First-principles data

crystal & symmetry & case & theory & remark & result \\
\hline
apatite-type Sr₅P₃O₁₂Cl & - & - & an estimate of Eu²⁺'s light (r2SCAN+U ΔSCF and a learned potential's force constants) & - & estimated Eu²⁺ Stokes shift 0.35 eV; estimated Eu²⁺ emission bandwidth at 300 K 238 meV \\
Th₂CsSb₃ & P-3m1 & - & DFT-r2SCAN & - & E_f -0.97 eV/atom \\
BaLuCuS3 & Cmcm & - & DFT-r2SCAN & - & magnetization M 0.00 μ_B/atom \\
Ba₂₄KSb₆I₂₉ & C2/m & (100) face & DFT-r2SCAN & - & surface formation energy 0.04 J m-2 \\
Ti₂PbO₆ & C2/m & - & DFT-HSE06 & - & calculated band-gap energy 2.27 eV \\
Ba₇SiO₁₃B₃Br & P6₃mc & - & r2SCAN+rVV10 & - & E_f -3.09 eV/atom \\
TiInCuS₄ & P4₁22 & (110) face & r2SCAN+rVV10 & - & surface formation energy 0.56 J m-2 \\
SnGaScSrBaO₃ & P4/nmm & (203) face & DFT-r2SCAN & - & work function 2.49 eV \\
Cr5Si2O12 & P-1 & - & r2SCAN+U+rVV10 & - & ρ_calc 4.22 g/cc; ΔE vs. competing phases 46 meV per atom \\
Re₄W₂NbTa₂ & I4/mmm & (114) face & DFT-r2SCAN & - & surface formation energy 3.44 J m-2 \\
Fe7Co8Te2 & P4mm & - & DFT-r2SCAN & - & calculated band-gap energy 0.00 eV \\
CaSc2O4 & Fd-3m & (100) surface & DFT-r2SCAN & may be polar & surface formation energy 1.77 J m-2 \\